Calculated properties

Crystal; Space group; System; Functional; Remark; Result
Ag; -; film with its surfaces parallel to the (001) planes, around 12 angstroms thick, outermost silver swapped out for copper; DFT-r2SCAN; -; workfunction 4.27 eV
RuNiGe2; P21; -; PET-OMat-S (machine-learned potential); -; bulk modulus K 154 GPa
CsGaS₂-mC16; C2/c; -; DFT-r2SCAN; -; ΘD (elastic) 160.2 K
Tl2ZnI3Cl; P21; -; PBE0; -; calculated band gap Eg 4.66 eV
AlB2P3; P3m1; (11-20) surface, 3.4 Å film; DFT-PBE; -; calculated min. direct gap 1.533 eV
ordered AlP₀.₃₇₅As₀.₆₂₅; Cm; -; HSEsol; -; "calculated widest DOS gap near the Fermi level EF 2.037 eV; calculated E_LUMO − E_HOMO 2.037 eV"
SnSTe; Pm; -; PET-OMAD-S (machine-learned potential); doubtful: it includes the strain energy of another functional's geometry; E_form -0.23 eV/atom
Bi₂O₂Te; I4/mmm; -; SevenNet-0 (machine-learned potential); -; mean atomic volume 20.8 Å3/atom
aurostibite (AuSb₂); -; Bi at the Sb position, dopant: Bi, 6.25%; DFT-PBEsol; -; density of states N(E) averaged over approximately EF ± 0.4 eV 0.411 states/eV per atom
TiMoTe4; P-6m2; Bi substituting for Te (next to 3 Ti), 1 in 16; MACE-MPA-0 (machine-learned potential); doubtful: it includes the strain energy of another functional's geometry; substitutional energy 0.94 eV
InGaAlAs₃; Imm2; (100) face, t_film = 4.1 Å; DFT-PBE; -; valence band maximum below the vacuum level 5.01 eV
gamma-Fe2SiO4; Fd-3m; Ge substituting for Si, 1 in 4; DFT-PBE; -; "density of states N(E) averaged over approximately EF ± 0.4 eV 0.444 states/eV per atom; near-EF spin polarization -99.85 %; total spin moment per cell 32 μ_B; maximum spin magnetic moment on a single atom 3.590 μ_B"
WSSe; P3̄m1; nanosheet, layer count 1; DFT-r2SCAN; doubtful; hole effective mass (harmonic mean over directions) 0.442 m_0
ordered PdTeSe₀.₅S₀.₅; Pm; P at the Se position, 1 out of 4; DFT-PBE; -; "a 4.903 Å; b 3.900 Å; cell length c 6.762 Å; average of the 3 shortest interatomic distances from the doping site 2.525 Å; relative change in volume per atom -1.484 %"
L10 NiFe; P4/mmm; (110) face, t_film = 7.0 Å; DFT-PBEsol; -; workfunction 4.75 eV
Co₃NiSi₈; I4/mmm; neutral Co self-interstitial, simulation box of 24 atoms; DFT-PBEsol; -; density of states N(E) averaged over approximately EF ± 0.4 eV 0.244 states/eV per atom
ordered GaTe₀.₅Se₀.₅; -; nanosheet; DFT-PBEsol; doubtful; valence band maximum below the vacuum level 5.10 eV
SrCd₂As₂; P3̄m1; (101̄1) face, t_film = 3.4 Å; DFT-PBE; -; valence band maximum below the vacuum level 3.88 eV
r-BN; R3m; sheet, 1 layer; DFT (LDA); -; valence band maximum below the vacuum level 6.09 eV
ordered Sn₀.₃₁₂₅Ge₀.₆₈₇₅; Pmm2; Ga at the Sn position (site 1 of 3), 1 out of 10; PET-OMAD-S (machine-learned potential); -; substitutional energy -0.09 eV
RbYCdAs₂; Cmc2₁; (010) face, t_film = 7.5 Å; PBE0@PBE; -; calculated band gap Eg 1.72 eV
FePtNi₂; Pmmm; -; EAM (force field); without LO-TO splitting; highest optical phonon frequency at Γ 295 cm-1
LiCaP; P31m; Mg at the Li position, 1 out of 9; DFT-PBEsol; -; "calculated widest DOS gap near the Fermi level EF 1.360 eV; calculated E_LUMO − E_HOMO 0.000 eV"
zinc-blende FeN; F4̄3m; (110) face, t_film = 7.4 Å; DFT-r2SCAN; doubtful; surface energy 1.77 J/m2